DFT results

formula & space group & case & measured & theory & result \\
\hline
MgSb2 & P21/m & (010) surface, 10.1 Å film & - & GGA-PBE & vacuum work function 3.81 eV \\
Si$_{3}$CGe$_{2}$ & Cm & - & - & GFN1-xTB (tight binding) & density of states within about 0.4 eV of the Fermi energy 0.074 states/eV per atom \\
rock-salt BaS & Fm-3m & neutral O interstitial, 32-atom cell & undoped BaS (NaCl structure, Fm-3m): band gap = 3.81 eV (2 K, indirect, X-Gamma) & GGA-PBEsol & computed max. energy gap near E$_{F}$ 2.045 eV; computed highest occupied to lowest unoccupied eigenvalue gap 2.045 eV \\
In3GaSe4 & P3m1 & neutral Ga vacancy, 32-atom cell & - & PBE+D3(BJ) & avg. 1NN radial relaxation around the defect (+ outward, − inward) -0.526 Å; largest atomic shift in the host crystal 1.170 Å \\